According to r²SCAN, Sr3Au [P4/mmm] has a resistivity times mean free path along worst axis of 42.7 ×10⁻¹⁶ Ω m².